## otherwise clean Ge(001)-2×1, reaction I* + H* → HI(g) (recombinative desorption) at the two atoms of one dimer (Ge-I and Sn-H), 2.56 nm² cell
r2SCAN+rVV10 results
remark: not checked against measurements
reaction energy (to the separated products): 1.90 eV
reaction energy (to the adsorbed products, before desorption): 1.38 eV
desorption energy of the gaseous product: 0.52 eV

## single Al adatom at a close-packed step of fcc Co(100)
transition-state theory on RPBE results
remark: the same calculation in r2SCAN+rVV10 missed its lab check on barriers
rate per path of hopping along the step's foot (25 °C): 1.9e+07 s⁻¹
rate per path of hopping along the step's foot (100 °C): 2.3e+08 s⁻¹
rate per path of hopping along the step's foot (250 °C): 3.9e+09 s⁻¹
rate per path of hopping along the step's foot (400 °C): 1.9e+10 s⁻¹

## fluorinated monoclinic HfO2(-111), with 18.3 F per nm², reaction Hf* + 4 F* + 4 Sn(acac)2(g) → Hf vacancy + Hf(acac)4(g) + 4 SnF(acac)(g) at a top Hf atom (originally bonded to 6 F; already out on the surface, 6.3 Å from its lattice site), in a rebuilt form of the surface, 1.31 nm² cell
ωB97M-V//r2SCAN+rVV10 results
remark: r2SCAN+rVV10 missed its lab check on which materials etch; the surface has many rebuilt forms, and lower ones may exist; the surface is metastable, as it has a lower form
overall reaction energy per atom removed: 1.56 eV

## clean MgO(100), C atom (in C4F5; bonded to 2 C and F; C-C 1.37 to 1.40 Å, C-F 1.42 Å) of reacted hexafluorobutadiene (split into C4F5 (on Mg and O) and F (on Mg)), coverage 0.71 per nm²
HSE06 ΔSCF on r2SCAN+rVV10 geometries results
remark: its lab check passed, but had no case like this; other products may be lower
core-level C 1s binding energy (from the vacuum level of the adsorbate-free surface, calibrated to one measured line): 290.98 eV

## zircon (ZrSiO4), (V_O + N_O) complex, charge +2, spin 1/2, about Cs symmetry, nucleus: O with 1 Si at 1.63 Å and 2 Zr at 2.15 to 2.21 Å, 2.97 Å from the atom with the most spin, mean of 2 alike
r2SCAN on HSE06 geometries results
remark: in a test radical the isotropic part was over 25% off the all-electron value
isotropic ¹⁷O hyperfine coupling a: -1.67 MHz
axial ¹⁷O hyperfine coupling b (A∥ = a + 2b): -1.33 MHz

## SiF4 adsorbed on the clean Ta(110) surface, coverage 0.81 per nm², reacted: split into SiF3 (on Ta) and F (on Ta), 1 Si-F bond opened
r2SCAN+rVV10 results
remark: this method missed its lab check; other products may be lower
reactive adsorption energy from the gas (negative if exothermic): -2.19 eV

## m-HfO2, (Sn_Hf + N_O) complex, in its lowest form at each charge
r2SCAN results
remark: not checked against measurements
lowest principal value of the elastic dipole (positive if it expands the crystal) (charge -1, Fermi level at the valence band top): -0.3 eV
middle principal value of the elastic dipole (positive if it expands the crystal) (charge -1, Fermi level at the valence band top): 4.8 eV
highest principal value of the elastic dipole (positive if it expands the crystal) (charge -1, Fermi level at the valence band top): 9.5 eV

## Os (P63/mmc), freestanding 3.01 nm (11-20) film, 22 atomic layers
r2SCAN results
remark: magnetic here, unlike the bulk, perhaps spuriously; functionals differ widely on its moments
largest atomic magnetic moment: 0.52 μB
lowest atomic magnetic moment (negative if opposed to the largest): 0.00 μB
net sum of the atomic magnetic moments (per 44-atom cell): 2.40 μB

## amorphous In-Ga oxide (In:Ga = 1:2), O atom (bonded to 1 In and 2 Ga; 2.48 Å from the defect) at interstitial H (charge -1; as H on metal; nearest metals Ga at 1.6 Å, Ga at 1.8 Å, Ga at 2.9 Å, Ga at 3.1 Å and In at 3.2 Å)
LAK on r2SCAN geometries results
remark: such values missed their lab check; a learned potential made the glass; usually not the lowest form at this charge; includes a lasting rearrangement of the glass
quadrupole coupling C_Q of ¹⁷O: 4.69 MHz

## bare GaN(10-10), band of the Ga-Cl stretch of Cl bonded to Ga (one mode per cell) at the reacting site after the step HfCl4 → HfCl3* + Cl*, 1.0 nm² cell
r2SCAN+rVV10 results
remark: the product may have lower forms; less sure, as it couples to atoms that were held
share of the named motion in the band: 78 %

## (101) surface of α-cristobalite SiO2 with 4.9 Q³ silanols/nm², band of the bend of CH bonded to two C and Ru (mixed with the C-C stretch of CH bonded to two C and Ru; the 2nd highest in wavenumber of 3 such; 3 modes per cell) at the reacting site before the step O-Ru(EtCp)* + N2H4 → O-Ru(NHNH2)* + EtCpH (earlier: Ru(EtCp)(dmpd) binds at O-H and loses dmpd as Hdmpd; dmpd = 2,4-dimethylpentadienyl), 1.6 nm² cell
PBEsol results
remark: not checked against measurements; another conformer than in r2SCAN+rVV10
infrared intensity (per cell, field normal to the surface): 82 km/mol

## second transition state in the aqueous oxidation of the Si-H bond of Si(OSiH3)2(SiH3)-H (a cluster model of silicon's native oxide) by H2SO5, 3 further explicit waters, etchant at 1 mol/L, its parts already together, multistep oxidation; at this point: H-O forms, Si-H breaks, O-O breaks and 3 H transfers
ωB97M-V/SMD//B3LYP-D4 results
Si-H Wiberg bond order (bond to the leaving group): 0.60
intrinsic atomic orbital charge on the central Si: 1.26 e
intrinsic atomic orbital charge on the leaving H: -0.21 e

## Ir(111), with a quarter layer of O in fcc hollows (2×2), band of the C-H stretch of CH2 bonded to two C (the 3rd highest in wavenumber of 3 such; one mode per cell) at the reacting site after the step Ru(EtCp)2 → C14H17Ru* + H* (Ru(EtCp)2 dissociates at a C-H bond of an ethyl's CH3), 1.0 nm² cell
rev-vdW-DF2 results
remark: such values missed their lab check in r2SCAN+rVV10; the product may have lower forms
harmonic wavenumber: 2736 cm-1

## adsorbed RuCl2(CO)3 on the mixed Ru/Si-terminated (110) surface of CsCl-type RuSi with a precoverage of 10.3 H atoms per nm², 0.97 nm² cell
r2SCAN+rVV10//rev-vdW-DF2 results
remark: the same calculation in rev-vdW-DF2 missed its lab check on clean surfaces
adsorption energy (negative if bound): -2.65 eV
change in adsorption energy from the clean surface (positive if weaker): 0.72 eV

## perovskite (SrZrO3)_8 cell with In occupying 1 and Ta occupying 1 of the Zr positions, lowest arrangement found, stress-free, space group P-1, pseudocubic axes a ≤ b ≤ c
LDA results
remark: not checked against measurements
lattice constant a: 4.034 Å
lattice constant b: 4.047 Å
lattice constant c: 4.058 Å
volume per formula unit: 66.25 Å³
mean bond angle at the anions that join octahedra: 154.5 degrees
largest deviation of a cell angle from 90°: 0.6 degrees

## gaseous SbH2(SiMe3), name: dihydrido(trimethylsilyl)antimony
G0W0@ωB97X-D3(BJ)//ωB97X-D3(BJ) results
binding energy of occupied level 1 (counted from the highest, with levels of like energy grouped): 8.6 eV

## bixbyite In2O3 (Ia-3), (Zn_In + N_O) complex, charge -1, spin 1/2, on the In site with 6 O at a mean 2.19 Å, about C1 symmetry, nucleus: Zn with 5 O at 2.01 to 2.22 Å, part of the defect, 2.63 Å from the atom with the most spin
DD-PBE0 on HSE06 geometries results
remark: the isotropic part lacks core polarization
isotropic ⁶⁷Zn hyperfine coupling a: -13.0 MHz
axial ⁶⁷Zn hyperfine coupling b (A∥ = a + 2b): 1.85 MHz

## polar orthorhombic (Pca21) HfO2 with Gd on 12.5% of the cation sites and F on 6.25% of the anion sites, stress-free, one quasi-random Hf28Gd4O60F4 cell
r2SCAN+rVV10 results
volume per cation site: 34.17 Å³
mean polar displacement of the anions from their fluorite sites: 0.279 Å

## Sr/Hf co-substituted AlN in the layered hexagonal phase, kept flat, with cation-site fractions of 8.33% and 8.33%, respectively, stress-free, one quasi-random Al40Sr4Hf4N48 cell
LDA results
remark: the same calculation in HSE06 missed its lab check
calculated band gap (counting any defect levels): 2.16 eV

## SiH3SiHSiH3 adsorbed on the Si-terminated NiSi2(111) surface pre-covered by 15.6 Ni nm⁻², 1.15 nm² cell
rev-vdW-DF2 results
remark: the surface itself rearranges; an adsorbate has partly split; an adsorbed state may be short-lived
shortest bond from adsorbate Si to surface Ni: 2.27 Å
shortest bond from adsorbate Si to surface Si: 2.51 Å
shortest bond from adsorbate H to surface Ni: 1.54 Å
longest Si-H bond length within the adsorbate: 1.83 Å
longest Si-Si bond length within the adsorbate: 2.85 Å

## reaction iPr-dad* → CH3CH(CH3)NCHCH* + CH3CH(CH3)N* on Ni/Si-terminated NiSi(010) (axes b < a < c), iPr-dad: 1,4-diisopropyl-1,4-diazabutadiene
r2SCAN+rVV10//rev-vdW-DF2 results
remark: not checked against measurements
reaction energy (each species adsorbed separately): -1.15 eV

## TaAl3 (I4/mmm), D022 structure, in biaxial tension in (001), equal strains in the plane, free along its normal
r2SCAN results
distance between the Ta-Al neighbours that the load stretches most (at 0% biaxial strain): 2.710 Å
distance between the Ta-Al neighbours that the load stretches most (at 0.8% biaxial strain): 2.732 Å
distance between the Ta-Al neighbours that the load stretches most (at 2% biaxial strain): 2.764 Å
distance between the Ta-Al neighbours that the load stretches most (at 4% biaxial strain): 2.819 Å
distance between the Ta-Al neighbours that the load stretches most (at 6% biaxial strain): 2.873 Å
distance between the Ta-Al neighbours that the load stretches most (at 8% biaxial strain): 2.927 Å

## gaseous Ni(NH2)2
PBE0-D3(BJ)//ωB97X-D3(BJ) results
remark: the singlet is spin-contaminated, so the true gap may be twice this
energy of the singlet relative to the triplet: 29.8 kJ/mol

## reaction Rh(EtCp)(chd)* + O* → Rh(cyclo[C(CHCH3)CHCHCHCH])(chd)* + OH* on Rh(100), chd: 1,3-cyclohexadiene
rev-vdW-DF2 results
remark: this method missed its lab check
activation barrier from the separately adsorbed reactants: 0.87 eV

## Ni atom inserted into amorphous TiSi2O6, charge 0, mean over cells
r2SCAN results
remark: a learned potential made the glass
Bader charge of Ni (at the start of migration): 0.37 e
net spin moment (at the start of migration): 0.0 μB
distance from Ni to its nearest atom (at the start of migration): 1.77 Å
strain energy of the glass (at the start of migration): 1.11 eV

## 2H-MoSe2, Pt_Mo center
HSE06 results
highest stable charge: 1 e

## orthorhombic antipolar HfO2 (space group No. 61, Pbca) containing uncompensated oxygen vacancies on 3.12% of the O sublattice, clamped to the polar phase's (001) plane at +2% biaxial strain, in its own lowest orientation, Hf32O62 cell
PBEsol results
remark: not checked against measurements
energy relative to the polar Pca21 film: -21.9 meV per formula unit

## amorphous In-Zn-O with In:Zn = 5:1, O atom (neighbours In at 2.07 Å (which has 5 O), In at 2.14 Å (5 O), In at 2.17 Å (6 O), In at 2.64 Å (6 O); 2.57 Å from the defect) at an O vacancy with one H 2.8 Å away (charge -1; as H on metal; the missing O was bonded to 3 In; the metals nearest to the vacant site are In at 1.5 Å, In at 1.9 Å, In at 2.3 Å, In at 2.8 Å and In at 3.4 Å)
LAK on r2SCAN geometries results
remark: such values missed their lab check; a learned potential made the glass; metals trap two of the electrons, and in HSE06 such forms are almost never as stable as charge +1
quadrupole coupling C_Q of ¹⁷O: 4.16 MHz
field-gradient asymmetry η: 0.86

## Al(CH3)2Cl adsorbate on the Al/Ru-terminated RuAl(110) facet
r2SCAN+rVV10//rev-vdW-DF2 results
remark: the same calculation in rev-vdW-DF2 missed its lab check on binding energies; some starts fell apart, so it may be short-lived; the slab's lower magnetic state isn't used
harmonic free energy of adsorption at 10 Pa (200 °C): -0.86 eV
harmonic free energy of adsorption at 10 Pa (300 °C): -0.59 eV
harmonic free energy of adsorption at 10 Pa (400 °C): -0.32 eV

## Ga2O3 glass, one Ne atom, at one cell's lowest site, centred 2.72 Å from the nearest atom of the undisturbed glass, closest contact Ne to O 2.78 Å, at rest
r2SCAN+rVV10 results
remark: a learned potential made the glass
harmonic wavenumber of the guest with the glass held still (highest mode): 140 cm-1
harmonic wavenumber of the guest with the glass held still (2nd highest mode): 120 cm-1
harmonic wavenumber of the guest with the glass held still (3rd highest mode): 70 cm-1

## amorphous In-Ga-O with In:Ga = 2:1, Ga atom (neighbours O at 1.83, 1.90 and 1.92 Å; H at 1.59 Å; nearest metal In at 3.18 Å; 1.59 Å from the defect) at an O vacancy holding two H (charge +2; as one H on metal and a hydroxyl; the missing O was bonded to 1 In and 2 Ga; nearest metals Ga at 2.0 Å, Ga at 2.1 Å, In at 2.4 Å, In at 3.0 Å and Ga at 3.7 Å)
r2SCAN ΔSCF results
remark: not checked against measurements; a learned potential made the glass; without the cell's charged background, about 0.2 eV higher per unit of positive charge
core-level Ga 2p binding-energy shift (relative to its element's mean in the defect-free film): 0.23 eV

## gas-phase dissociative ionization e⁻ + Se(OH)(OtBu) → Se(OtBu)⁺ + OH + 2 e⁻
ωB97M-V//ωB97X-D3(BJ) results
remark: not checked against measurements
thermochemical threshold energy at 0 K: 11.05 eV